Simulation summary

Calculations on the reaction Zn-O + H2 → Zn-H + H-O of one molecule with one Zn-O bond in amorphous InGaZnO4 (at one 2.06 Å bond picked as typical, with the attacked Zn bonded to 5 O, and the leaving O to 2 Zn and 2 In at angles of 84°, 115° and 138° to the bond, at the transition state) with r2SCAN+rVV10 (remark: a learned potential made the glass; reducing the cations instead may be far more favourable) yield an imaginary wavenumber with the rest of the glass held still of 610 cm-1, a distance from the attacked Zn to the leaving O of 2.58 Å, a distance from the attacked Zn to the molecule's attacking H of 2.16 Å, a distance from the molecule's attacking H to the transferred H of 0.91 Å and a distance from the leaving O to the transferred H of 1.28 Å.
Calculations on the reaction Si-Si + H2S → Si-SH + H-Si of one molecule with one Si-Si bond in a-SiC:H (42 at.% H, Si40C44H60) (at one 2.39 Å bond picked for a low product, with the attacked Si bonded to 2 C and 2 Si, and the leaving Si to 1 H, 2 C and 1 Si at angles of 98°, 116° and 116° to the bond, at the transition state) with r2SCAN+rVV10 (remark: the glass is a bond-switching model; other bonds change too) yield an imaginary wavenumber with the rest of the glass held still of 942 cm-1, a distance from the attacked Si to the leaving Si of 2.77 Å, a distance from the attacked Si to the molecule's S of 2.86 Å, a distance from the molecule's S to the transferred H of 1.94 Å and a distance from the leaving Si to the transferred H of 2.04 Å.
With r2SCAN+rVV10, we obtain for the reaction Ta-O + CH3OH → Ta-OCH3 + H-O of one molecule with one Ta-O bond in amorphous phase of Ta2O5 (at one 1.97 Å bond picked for a low transition state and for a low product, with the attacked Ta bonded to 6 O, and the leaving O to 2 Ta at an angle of 171° to the bond, at the transition state) (remark: a learned potential made the glass; other bonds change too; the attacked bond doesn't fully break) an imaginary wavenumber with the rest of the glass held still of 339 cm-1, a distance from the attacked Ta to the leaving O of 2.14 Å, a distance from the attacked Ta to the molecule's O of 2.90 Å, a distance from the molecule's O to the transferred H of 1.25 Å and a distance from the leaving O to the transferred H of 1.17 Å.
Calculations on the reaction Ge-Se + CH3OH → Ge-OCH3 + H-Se of one molecule with one Ge-Se bond in amorphous phase of GeSe (at one 2.36 Å bond picked for a low transition state, with the attacked Ge bonded to 4 Se, and the leaving Se to 2 Ge at an angle of 97° to the bond, at the transition state) with r2SCAN+rVV10 (remark: a learned potential made the glass; a higher saddle may lie on the way) yield an imaginary wavenumber with the rest of the glass held still of 92 cm-1, a distance from the attacked Ge to the leaving Se of 3.93 Å, a distance from the attacked Ge to the molecule's O of 1.85 Å, a distance from the molecule's O to the transferred H of 1.30 Å and a distance from the leaving Se to the transferred H of 1.62 Å.
With r2SCAN+rVV10, we obtain for the reaction Si-H + HCl → Si-Cl + H2 of one molecule with one Si-H bond in hydrogenated amorphous silicon carbonitride (SiCN:H) with 21% H (modelled as Si46N32C26H28) (at one 1.49 Å bond picked for a low transition state and for a low product, with the attacked Si bonded to 1 H, 2 N and 1 C, and the leaving H to 1 Si, at the transition state) (remark: the glass is a bond-switching model) an imaginary wavenumber with the rest of the glass held still of 557 cm-1, a distance from the attacked Si to the leaving H of 1.71 Å, a distance from the attacked Si to the molecule's Cl of 2.74 Å, a distance from the molecule's Cl to the transferred H of 1.75 Å and a distance from the leaving H to the transferred H of 0.89 Å.